Calculated properties

## cubic VSrO3, applied [110]–[001] shear of +6.75%
DFT-LDA results
remark: doubtful: the k-mesh, or the interpolation on it, may be too coarse
magnetic moment: 0.06 μB/atom

## CoCr3 (Pm-3n)
PBEsol+SOC results
magnetic moment: 0.34 μB/atom

## Ag2Ni3Co5 (Amm2)
GGA-PBEsol results
magnetic moment: 1.04 μB/atom

## ZnCuO2 (I4_1/amd)
DFT-LDA results
magnetic moment: 0.00 μB/atom

## Rh3Mn2In (P4/mmm), uniaxially strained by +1.6% along [001]
PBEsol+SOC results
magnetic moment: 1.37 μB/atom

## Fe5B2Pb (I4/mcm)
GGA-PBEsol results
magnetic moment: 1.06 μB/atom

## Cu4Ti3 (I4/mmm)
PBEsol+SOC results
magnetic moment: 0.06 μB/atom

## ZnIrCa2O6 (C2/m)
HSE results
magnetic moment: 0.30 μB/atom

## NiIr3Fe4 (I4/mmm)
SOGGA11 results
remark: not the ground state
magnetic moment: 1.05 μB/atom

## NiFe7 (Cmmm), biaxial ε_∥ = +2.4%, (001) plane
GGA-PBEsol results
magnetic moment: 2.04 μB/atom

## RuPrNaH6 (F-43m)
r²SCAN results
magnetic moment: 0.22 μB/atom

## CuMn4Hf5 (P4/mmm), uniaxially strained by +1.2% along [110]
SOGGA results
magnetic moment: 0.20 μB/atom

## Cr2Ti2HfN5 (R-3m)
GGA-PBEsol results
remark: not the ground state
magnetic moment: 0.38 μB/atom

## Mn5V4O12 (C2/c)
r²SCAN results
magnetic moment: 1.48 μB/atom

## GdTlSe2 (R-3m)
GGA-PBEsol results
magnetic moment: 1.75 μB/atom

## Al3Pu (Pm-3m), biaxial ε_∥ = +3%, (001) plane
rVV10 results
magnetic moment: 0.00 μB/atom

## ZnPt2Fe (P4/mmm)
PBEsol+SOC results
magnetic moment: 0.85 μB/atom

## VLa3Sb5 (P6_3/mcm)
r²SCAN results
magnetic moment: 0.21 μB/atom

## Pb2CuWO6 (C2/m)
r²SCAN results
magnetic moment: 0.10 μB/atom

## CuGa4MnSe8 (R3m), +4.5% biaxial strain in the (0001) plane, other dimensions held
HSE results
magnetic moment: 0.28 μB/atom

## VTi2SSe5 (P3m1)
rev-vdW-DF2 results
magnetic moment: 0.11 μB/atom

## CuGeF6 (R-3), on the lattice of CuSiF6
WC results
magnetic moment: 0.12 μB/atom

## Pd12Cr (Im-3)
r²SCAN results
remark: not the ground state
magnetic moment: 0.04 μB/atom

## FeCr3Hf2 (R-3m)
optPBE-vdW results
magnetic moment: 0.08 μB/atom

## Zn2CdMn (I4/mmm)
GGA-PBEsol results
magnetic moment: 0.00 μB/atom

## Co2La2SiGeP2 (P2_1/m), ferromagnetic (010) planes stacked antiferromagnetically
HSE results
magnetic moment: 0.00 μB/atom

## Fe3W2Si (P6_3/mmc), parallel spin alignment
r²SCAN results
magnetic moment: 1.25 μB/atom

## MnFe5Pd2 (Pmmm), +2% biaxial strain in the (001) plane, other dimensions held
r²SCAN results
magnetic moment: 2.43 μB/atom

## CuCo3WTa (R3m)
r²SCAN+rVV10 results
magnetic moment: 1.06 μB/atom

## InV2FeN (P4/mmm)
GGA-PBEsol results
magnetic moment: 0.35 μB/atom

## MnNi2Co3 (C2/m)
HISS results
magnetic moment: 1.79 μB/atom

## Co2NiCu (P21/m), +3% uniaxial strain along [100]
GGA-PBEsol results
magnetic moment: 0.93 μB/atom